Calculated properties

PBEsol gives Ag$_3$CuIn$_2$ [Pm] a volume of 17.4 Å³/atom.
optPBE-vdW predicts that ZrNbV4 [F-43m] has a volume of 15.9 Å³/atom.
HSE06 gives wolframite-type nickel molybdate ((010) in-plane biaxial strain of -2%) (remark: not the ground state) a maximum distance from Ni to its first-shell neighbors of 2.121 Å and a strain component in the direction normal to (010) of 2.002 %.
HISS predicts that Y2C [P-3m1] has a DOS near E$_F$ (about ±0.2 eV) of 0.602 states/eV per atom and a mean Fermi velocity ⟨v$_F$⟩ of 2.532 10⁵ m/s.
optB88-vdW gives IrMo$_2$Rh [P4/mmm] ((001) in-plane biaxial strain of +2.4%) a calculated electronic band gap of 0.00 eV.
r²SCAN gives PdPtSi$_2$ [Pmc2$_1$] (with the lattice vectors of CoPtSi$_2$) a DOS near E$_F$ (about ±0.2 eV) of 0.240 states/eV per atom.
HSE06 predicts that Al$_3$CoPt$_2$ [P4/mmm] (uniaxially strained by +1.5% along [110]) has a minimum optical phonon frequency ω$_{min}$ at the Γ point (imaginary modes negative) of 48.13 cm^-1.
PET-OMat-S (machine-learned potential) gives Ag$_2$Ga$_2$S$_3$Te [C2] ((010) in-plane biaxial strain of -1.5%) a minimum optical phonon frequency ω$_{min}$ at the Γ point (imaginary modes negative) of 28.33 cm^-1.